DFT results

formula & space group & case & theory & result & lab value \\
\hline
ordered Mo$_{0.375}$W$_{0.625}$N & C2/m & - & DFT (PBEsol) & enthalpy of formation -0.47 eV/atom & - \\
bct Sn & I4/mmm & (001) face, 6.7 Å film & DFT (r2SCAN) & surface energy σ 0.15 J/m² & Sn (I41/amd): mean surface energy = 0.68 J/m² (solid at melting point) \\